When anhydrite (CaSO4) (Cmcm) (+1.6% uniaxial deformation along [100], cell otherwise fixed) is calculated with LDA, the E(ε) − E(0) is 1.473 meV atom⁻¹ and the uniaxial stress σ (positive in tension) is 2.296 GPa.
We ran r2SCAN+D3(BJ) on H2InI5 (P1) (remark: without LO-TO splitting) and found that its maximum zone-center phonon frequency (no LO-TO splitting) is 2040 cm-1.